* LaSbTe (P4/nmm): MS2 (remark: doubtful: it includes the strain energy of another functional's geometry) formation energy -1.36 eV/atom
* W2Se3Te (C2/m), sheet, 2 layers: vdW-DF-cx electron affinity 3.49 eV
* TaSiC2 (P3m1): PET-OMat-S (machine-learned potential) volume 12.4 Å³/atom
* MgCdGe2O6 (R3): GGA-PBEsol mean electron effective mass 0.26 m_e
* monoclinic SrCaNi$_4$As$_4$ (C2/m): MACE-MPA-0 (machine-learned potential) (remark: without LO-TO splitting) highest zone-center phonon frequency 212 cm-1
* (100)-oriented tetragonal Ba$_2$Mn$_2$OSe$_2$F$_2$ surface (I4/mmm), 8.5-Å-thick slab: CHGNet 0.3.0 (machine-learned potential) surface energy 0.41 J/m2
* monoclinic TaNbAl$_6$ (C2/m): SevenNet-0 (machine-learned potential) lowest optical phonon at the zone centre (negative if imaginary) 82.23 cm⁻¹
* cubic VFeCoGe (F$\bar{4}$3m), Cr-on-vanadium substitution, on 1 of 8 sublattice sites: PET-OMat-S (machine-learned potential) substitution energy 0.64 eV